Computed values

the first intermediate in the aqueous cleavage of the Si-N bond of Si(NH2)2F-NHSiH3 (a cluster model of silicon nitride) by HF with acetic acid, 3 further explicit waters, etchant at 1 mol/L, its parts already together, associative path; at this point: adduct by B3LYP-D4/C-PCM → Si-N distance (bond to the leaving group) 1.724 Å